Computed values

La$_3$SbSe$_3$ (space group R3c, No. 161) | DD-r²SCANH with spin-orbit coupling | theoretical E$_g$ 1.07 eV
MnV$_2$O$_5$ (space group P1, No. 1) | r²SCAN+U | max. atomic moment 3.96 μB | μ_0M_s 0.98 T | magnetic energy difference ΔE = E$_{other}$ − E$_{FM}$ (lowest-energy other order) 15 meV per magnetic atom
WOCl$_3$ (space group P-1, No. 2) | r²SCAN+rVV10 | G 11.9 GPa | tensile modulus 30.2 GPa
La$_2$CuSbS$_5$ (space group Ima2, No. 46) | DFT (r2SCAN) | magnetization M 0.00 Bohr magnetons per atom
YMnCo$_4$ (space group F-43m, No. 216) | DFT (r2SCAN) | formation energy -0.12 eV per atom
Li$_3$BiN$_2$ (space group P-3m1, No. 164) | DFT (r2SCAN) | formation energy -0.01 eV per atom
CaBe(CO3)F2 (space group Pma2) | hybrid DFT (HSE06) | theoretical E$_g$^dir 7.77 eV
Na2Mn2Cl7 (space group C2/m) | r²SCANh | magnetization M 0.82 Bohr magnetons per atom
NiCr$_2$Se$_4$ (space group C2/m, No. 12) | r²SCAN+rVV10 | density 6.15 g/cc | decomposition energy (negative if stable) -3 meV/atom | atomization energy per atom 4.01 eV per atom
ordered Cs$_{0.5}$Na$_{0.5}$Sn (space group I4$_1$/acd, No. 142) | DFT (r2SCAN) | magnetization M 0.00 Bohr magnetons per atom
Sr$_2$Zn$_2$ZrN$_4$ (space group R-3m, No. 166) | DFT (r2SCAN) | formation energy -0.92 eV per atom
SnSO$_4$ (space group P2$_1$/m, No. 11) | r²SCAN+rVV10 | density 4.09 g/cc | atomization energy per atom 4.49 eV per atom; vs experiment: SnSO4 (orthorhombic, Pnma): density 4.15 g/cm³ (298 K)
NaCl (space group R3m, No. 160) | DFT (r2SCAN) | theoretical E$_g$ 5.56 eV; vs experiment: NaCl (Fm-3m): band gap 9.0 eV (approximate value)
CoCrO$_3$ (space group R32, No. 155) | DFT (PBE) | formation energy -1.48 eV per atom
Rb$_2$GeBr$_5$Cl (space group I4mm, No. 107) | HSE06+D3 | theoretical E$_g$ 1.80 eV
Sr2BeF6 (space group P-3m1) | hybrid DFT (HSE06) | atomic volume 11.5 Å^3/atom